Computed values

formula	symmetry	method	mean density of states in a window of roughly ±0.4 eV centred on E_F [states/eV per atom]
PdCu	R-3m	TM	1.098